Computed values

monoclinic Ba6AsP2 (space group C2/m, #12) / r2SCAN+rVV10 / formation energy from the elements: -1.06 eV/atom
tetragonal zirconium diantimonide (ZrSb2) (space group I4/mcm, #140) / r2SCAN / formation energy from the elements: -0.60 eV/atom
trigonal intermetallic Mg2PdAl6 (space group P-3m1, #164) / r2SCAN / formation energy from the elements: -0.18 eV/atom
InSn2Bi (space group Fm-3m) / r2SCAN+rVV10 / formation energy from the elements: 0.16 eV/atom
tetragonal strontium copper magnesium oxide SrCuMg30O32 (space group P4/mmm, #123) / r2SCAN+U / formation energy from the elements: -2.93 eV/atom
Sc4CP2 (space group Pbam) / r2SCAN / formation energy from the elements: -1.23 eV/atom
La2H4S (space group R-3m) / r2SCAN / formation energy from the elements: -1.20 eV/atom
Tb2Pd2In (space group P4/mbm) / r2SCAN / formation energy from the elements: -0.95 eV/atom
tetragonal niobium aluminum boride Nb4AlB (space group P4/mcc, #124) / r2SCAN / formation energy from the elements: -0.41 eV/atom
orthorhombic calcium titanium oxide Ca3Ti2O7 (space group Cmcm, #63) / r2SCAN / formation energy from the elements: -3.39 eV/atom [measured: Ca3Ti2O7 (Cmc21): formation enthalpy -3950.5 kJ/mol (298 K)]
orthorhombic cerium palladium silicide CePd2Si (space group Pnma, #62) / r2SCAN / formation energy from the elements: -0.91 eV/atom
monoclinic lanthanum hafnium copper arsenide LaHfCuAs3 (space group P21/m, #11) / r2SCAN / formation energy from the elements: -1.02 eV/atom
tetragonal intermetallic Ni2Pd9Bi (space group P4/mmm, #123) / r2SCAN / formation energy from the elements: -0.05 eV/atom
C14H19N2O2 (space group Cc) / r2SCAN+rVV10 / formation energy from the elements: -0.16 eV/atom
tetragonal barium ytterbium tantalum oxide Ba2YbTaO6 (space group I4/m, #87) / r2SCAN / formation energy from the elements: -3.38 eV/atom
monoclinic PbSnH2Cl8 (space group C2/m, #12) / r2SCAN+rVV10 / formation energy from the elements: -1.05 eV/atom
Ca6CuAg5 (space group Cmmm) / r2SCAN / formation energy from the elements: -0.23 eV/atom
monoclinic intermetallic Pd2PtSn4 (space group C2/m, #12) / r2SCAN / formation energy from the elements: -0.42 eV/atom
La3Cu4Ge4 (space group Immm) / r2SCAN / formation energy from the elements: -0.68 eV/atom
orthorhombic CdHf2TeO8 (space group Cmmm, #65) / r2SCAN / formation energy from the elements: -2.46 eV/atom
Mg2Co2Ge (space group P4/mbm) / r2SCAN / formation energy from the elements: -0.04 eV/atom
monoclinic intermetallic La2Rh2Au3 (space group C2/m, #12) / r2SCAN / formation energy from the elements: -0.68 eV/atom
orthorhombic intermetallic HfTa4Nb2 (space group Ama2, #40) / r2SCAN / formation energy from the elements: 0.08 eV/atom
cubic barium nickel iridium oxide Ba2NiIrO6 (space group Fm-3m, #225) / r2SCAN+U / formation energy from the elements: -2.00 eV/atom
C10H24N2O2 (space group P21) / r2SCAN+rVV10 / formation energy from the elements: -0.26 eV/atom
tetragonal magnesium gold indium selenide Mg2AuInSe4 (space group I-42m, #121) / r2SCAN+rVV10 / formation energy from the elements: -0.88 eV/atom
orthorhombic calcium gold silicide CaAuSi (space group Imm2, #44) / r2SCAN / formation energy from the elements: -0.74 eV/atom
C10H22O2 (space group P21/c) / r2SCAN+rVV10 / formation energy from the elements: -0.29 eV/atom
orthorhombic intermetallic CoIr5Al6 (space group Cmmm, #65) / r2SCAN / formation energy from the elements: -0.97 eV/atom
Ba2PdPH (space group P21/m) / r2SCAN+rVV10 / formation energy from the elements: -0.92 eV/atom
monoclinic calcium silver fluoride CaAg2F8 (space group C2/c, #15) / r2SCAN / formation energy from the elements: -1.99 eV/atom
orthorhombic intermetallic VPt (space group Pmma, #51) / r2SCAN / formation energy from the elements: -0.64 eV/atom